DFT results

compound & symmetry & theory & net magnetic moment μ [μB per atom] \\
\hline
La$_2$Ni$_3$Ir & No. 166 & r2SCAN meta-GGA & 0.0 \\
La3TeS2Br3 & P21/m & r2SCAN+D4 & 0.0 \\
RbAgTe & No. 129 & DFT (PBE) & 0.0 \\
PaRe & No. 63 & r2SCAN meta-GGA & 0.0 \\
YFe(BO3)2 & R-3 & DFT (PBE) & 0.0 \\
V$_4$Mo$_2$Ge$_3$C$_3$ & No. 187 & r2SCAN meta-GGA & 0.0 \\
NaLi$_3$(SO$_4$)$_2$ & No. 1 & HSE06 hybrid DFT & 0.0 \\
NiFeO(AsO4) & Pnma & r2SCAN+U & 0.0 \\
NaNiO2 & Pmmn & r2SCAN+U & 0.0 \\
KBiFe$_2$O$_5$ & No. 36 & r2SCAN+rVV10 & 0.0 \\
GdNi2As2 & I4/mmm & r2SCAN meta-GGA & 0.0 \\
TiO(OH)$_2$·H$_2$O & No. 8 & r2SCAN+rVV10 & 0.0 \\
RbZn$_4$Sb$_3$ & No. 166 & DFT (PBE) & 0.0 \\
Na$_2$ZrS$_3$ & No. 12 & rev-vdW-DF2 & 0.0 \\
K2PH2 & Cm & r2SCAN meta-GGA & 0.0 \\
Li5NI2 & Immm & r2SCAN+rVV10 & 0.0 \\